With PET-OMat-S (machine-learned potential), we obtain for SnSrNa₂I₆ [R3, rhombohedral] an average volume per atom of 42.8 Å3/atom.
With r2SCAN meta-GGA, we obtain for Au₅YBa₂S₆ [C2/m, monoclinic] an E_form of -1.08 eV per atom.